Simulation summary

orthorhombic PdPtNi2 (Cmmm, No. 65), on the lattice of FePtNi2 / PBEsol / total magnetic moment per atom 0.46 μB/atom
orthorhombic Ir2NbVO8 (Pmmm, No. 47) / PBE / total magnetic moment per atom 0.06 μB/atom
La2NiO4 (Fmmm), +3% shear strain between [110] and [001] / PBE / total magnetic moment per atom 0.00 μB/atom
monoclinic TiV3O8 (Cm, No. 8) / WC / total magnetic moment per atom 0.25 μB/atom
CuVOTe (P4/nmm), +1% biaxial strain in the (001) plane / PBE / total magnetic moment per atom 0.52 μB/atom
monoclinic AgCrZrS4 (P2/m, No. 10) / PBEsol / total magnetic moment per atom 0.43 μB/atom
cubic nickel (Im-3m, No. 229) / PBEsol / total magnetic moment per atom 0.57 μB/atom; vs experimental value: Ni (bcc, Im-3m): saturation moment per atom = 0.52 μB (film under 3.5 nm thick on GaAs(001))
fcc cobalt metal, +0.75% uniaxial strain along [111] / PBE / total magnetic moment per atom 1.66 μB/atom; vs experimental value: unstrained Co (fcc, Fm-3m): saturation moment per atom = 1.8 μB
orthorhombic NaLiCo2O3 (P2_12_12_1, No. 19) / r2SCAN / total magnetic moment per atom 0.00 μB/atom
CuFeV4O12 (P-1), +0.5% uniaxial strain along [100] / LDA / total magnetic moment per atom 0.28 μB/atom
monoclinic RuCo5Ni (Cm, No. 8) / vdW-DF-cx / total magnetic moment per atom 1.15 μB/atom
trigonal LiBaFeF6 (P-31c, No. 163) / PBE+U / total magnetic moment per atom 0.56 μB/atom
orthorhombic Ba4TiMn3O12 (Cmmm, No. 65) / PBE+U / total magnetic moment per atom 0.16 μB/atom
VHfS4 (C2/m) / LDA / total magnetic moment per atom 0.00 μB/atom
cobaltous chloride, freestanding sheet / LDA / total magnetic moment per atom 1.01 μB/atom
tetragonal FePt3 (P4/mmm, No. 123), +1.6% uniaxial strain along [001] / PBEsol / total magnetic moment per atom 0.00 μB/atom; vs experimental value: unstrained FePt3 (disordered, Fm-3m): saturation moment per atom = 1 μB (disordered by plastic deformation, 24.9 at.% Fe)